DFT results

We ran r2SCAN+D3(BJ) on InGa7Se7S in P3m1 (+1% biaxial strain in the (0001) plane) and found that its strain perpendicular to the (0001) plane is -0.580 %.
We ran r2SCAN+D3(BJ) on HfTiS2Se2 in P-3m1 (+1% biaxial strain in the (0001) plane) and found that its strain perpendicular to the (0001) plane is -0.495 %.
When HfTa2VC3 in R3m (+2% biaxial strain in the (0001) plane) is calculated with r2SCAN, the strain perpendicular to the (0001) plane is -1.672 %.
We ran r2SCAN on HfCuIn in P-62m (+1.5% biaxial strain in the (0001) plane) and found that its strain perpendicular to the (0001) plane is -1.840 %.
When PuCo3 in R-3m (+0.5% biaxial strain in the (0001) plane) is calculated with PBEsol (remark: doubtful), the strain perpendicular to the (0001) plane is -0.401 %.
When ordered Al0.5Ga1.5O3 in R3 (+3% biaxial strain in the (0001) plane) is calculated with r2SCAN, the strain perpendicular to the (0001) plane is -1.940 %.
We ran r2SCAN on Ge5Si8C in R3m (-2% biaxial strain in the (0001) plane) and found that its strain perpendicular to the (0001) plane is 0.794 %.
We ran r2SCAN on Ir3CuAl6 in P3m1 (-1% biaxial strain in the (0001) plane) and found that its strain perpendicular to the (0001) plane is 0.692 %.